Calculated properties

* O1 Sc2 Y2 [P4/mmm], 8 GPa: PBEsol+SOC density of electronic states g(E) within roughly 0.2 eV on either side of the Fermi level 0.977 states/eV per atom
* Ag2 Au1 Ni1 [P4/mmm], 4.5 GPa: DFT-r2SCAN (remark: doubtful: the average over energy may be far from the value at the Fermi level itself, and can even change the other way) density of electronic states g(E) within roughly 0.2 eV on either side of the Fermi level 0.563 states/eV per atom
* iodine (I) [I4/mmm], 2 GPa: GAM density of electronic states g(E) within roughly 0.2 eV on either side of the Fermi level 0.494 states/eV per atom, Fermi velocity averaged over the Fermi surface 12.30 10⁵ m/s
* niggliite (PtSn): DFT-PBEsol density of electronic states g(E) within roughly 0.2 eV on either side of the Fermi level 0.366 states/eV per atom, Fermi velocity averaged over the Fermi surface 9.678 10⁵ m/s
* VNi6Si [P4/mmm], +1.6% uniaxial strain along [100]: DFT-r2SCAN density of electronic states g(E) within roughly 0.2 eV on either side of the Fermi level 0.717 states/eV per atom, strain energy Es 1.647 meV per atom, uniaxial stress σ (positive in tension) 3.286 GPa
* In1 Sc2 Te1 [R-3m]: MS2 density of electronic states g(E) within roughly 0.2 eV on either side of the Fermi level 0.452 states/eV per atom, Fermi velocity averaged over the Fermi surface 4.574 10⁵ m/s
* B1 Ga1 V2 [P63/mmc], in the V2GaC lattice: DFT-HSE06 density of electronic states g(E) within roughly 0.2 eV on either side of the Fermi level 0.233 states/eV per atom
* Co3 Fe3 Pt2 [P4mm]: DFT-PBEsol density of electronic states g(E) within roughly 0.2 eV on either side of the Fermi level 0.755 states/eV per atom, spin polarization P close to the Fermi level -46.58 %, highest spin magnetic moment among all atomic sites 2.796 Bohr magnetons, orbital part of the moment on the most strongly magnetic element 0.052 Bohr magnetons
* Te4 Ti3 [R-3m]: rVV10 density of electronic states g(E) within roughly 0.2 eV on either side of the Fermi level 0.912 states/eV per atom
* Pd4 Ta1 W1 [P4/mmm]: PBEsol+SOC density of electronic states g(E) within roughly 0.2 eV on either side of the Fermi level 0.762 states/eV per atom
* Cr1 Ir1 [P4/mmm], in the VIr lattice: r²SCAN+SOC density of electronic states g(E) within roughly 0.2 eV on either side of the Fermi level 0.941 states/eV per atom, highest spin magnetic moment among all atomic sites 2.641 Bohr magnetons, maximum on-site orbital magnetic moment (absolute value) 0.077 Bohr magnetons
* Co1 Ni2 Pt3 Si3 [Imm2], under uniaxial strain of +1.5% in the [001] direction: r²SCAN+SOC density of electronic states g(E) within roughly 0.2 eV on either side of the Fermi level 0.647 states/eV per atom
* FePdAs [P4/nmm], on the lattice of FePdP: revTPSS density of electronic states g(E) within roughly 0.2 eV on either side of the Fermi level 0.676 states/eV per atom, spin polarization P close to the Fermi level -74.24 %, highest spin magnetic moment among all atomic sites 1.106 Bohr magnetons
* Cd1 In6 Sr2 [P-3m1]: WC density of electronic states g(E) within roughly 0.2 eV on either side of the Fermi level 0.438 states/eV per atom
* Au1 Nb5 [C2/m]: SG4 density of electronic states g(E) within roughly 0.2 eV on either side of the Fermi level 0.955 states/eV per atom
* Fe1 Ir8 [I4/mmm]: TM density of electronic states g(E) within roughly 0.2 eV on either side of the Fermi level 0.958 states/eV per atom, spin polarization P close to the Fermi level 10.80 %, highest spin magnetic moment among all atomic sites 2.521 Bohr magnetons
* Fe6BSi2 [P-62m], +3% biaxial strain in the (0001) plane: DFT-r2SCAN density of electronic states g(E) within roughly 0.2 eV on either side of the Fermi level 0.435 states/eV per atom, spin polarization P close to the Fermi level -52.62 %, highest spin magnetic moment among all atomic sites 2.498 Bohr magnetons, strain energy Es 18.62 meV per atom, mean biaxial stress (tension positive) 8.759 GPa
* S1 Sn3 [Pmm2]: vdW-DF-cx (remark: doubtful: the k-mesh, or the interpolation on it, may be too coarse) density of electronic states g(E) within roughly 0.2 eV on either side of the Fermi level 0.409 states/eV per atom, Fermi velocity averaged over the Fermi surface 7.209 10⁵ m/s
* β-zirconium monosilicide, uniaxial strain ∥ [001]: -3%, transverse dimensions constant: DFT-PBEsol density of electronic states g(E) within roughly 0.2 eV on either side of the Fermi level 0.257 states/eV per atom, Fermi velocity averaged over the Fermi surface 5.281 10⁵ m/s, strain energy Es 13.74 meV per atom, uniaxial stress σ (positive in tension) -8.870 GPa
* GdCoPbSi2 [Aem2], at 2.5 GPa: DFT-HSE06 density of electronic states g(E) within roughly 0.2 eV on either side of the Fermi level 0.288 states/eV per atom, spin polarization P close to the Fermi level 1.42 %, highest spin magnetic moment among all atomic sites 7.086 Bohr magnetons
* Au1 Co1 Pd2 Sn2 [P3m1]: DFT (LDA) density of electronic states g(E) within roughly 0.2 eV on either side of the Fermi level 0.617 states/eV per atom
* C1 Ge1 Si1 [P-3m1]: DFT-r2SCAN density of electronic states g(E) within roughly 0.2 eV on either side of the Fermi level 0.153 states/eV per atom
* Ag3 Ir2 Ti3 [R-3m]: r²SCAN-L density of electronic states g(E) within roughly 0.2 eV on either side of the Fermi level 0.981 states/eV per atom
* Ir1 Pd1 [I41/amd], in the IrNi lattice: r²SCAN-L density of electronic states g(E) within roughly 0.2 eV on either side of the Fermi level 0.922 states/eV per atom, Fermi velocity averaged over the Fermi surface 4.694 10⁵ m/s